According to one-shot HSE06 on r2SCAN+rVV10 orbitals and geometries, a free-standing (-111) film of 6 cation layers cut from monoclinic (P21/c) HfO2 (bare, doped with 2 Y for Hf and 1 O vacancy per 44 Å² cell, dopants in the second cation layer) (remark: not checked against measurements; includes a move of the O vacancy to the surface) has a solution energy with chemical potentials set by bixbyite-type Y2O3 and m-HfO2 of 0.277 eV per Y.
At the LDA on r2SCAN+rVV10 geometries level, a freestanding anatase (I41/amd) TiO2 (101) slab with 6 cation layers (2×1 cell, bare, doped with 1 Y for Ti and 1 interstitial H per 39 Å² cell, dopants in the outermost cation layer) (remark: not checked against measurements) shows a solution energy (taking up bixbyite Y2O3 and H2O and giving off rutile TiO2) of -0.329 eV per Y and a dopant-induced shift in the vacuum-level step ΔE_vac (dopant side minus far side) of -1.46 eV.
At the r2SCAN on r2SCAN+rVV10 geometries level, a freestanding AlN thin film with (10-10) orientation and 6 cation layers derived from the wurtzite structure (P63mc) (3×2 cell, bare, doped with 1 Y for Al per 92 Å² cell, dopants in the second cation layer) (remark: not checked against measurements) shows a solution energy (taking up rock-salt YN and giving off wurtzite AlN) of 1.771 eV per Y and a dopant-induced shift in the vacuum-level step ΔE_vac (dopant side minus far side) of -0.25 eV.
At the r2SCAN on r2SCAN+rVV10 geometries level, an unsupported 6-cation-layer (010) slab cleaved from ferroelectric o-ZrO2 (Pca21) (polar axis c, 2×1 cell, bare, doped with 2 Y for Zr and 1 O vacancy per 54 Å² cell, dopants in the second cation layer) (remark: not checked against measurements; the doped film is only metastable) shows a solution energy with chemical potentials set by bixbyite-type Y2O3 and m-ZrO2 of -0.009 eV per Y and a dopant-induced shift in the vacuum-level step ΔE_vac (dopant side minus far side) of 0.31 eV.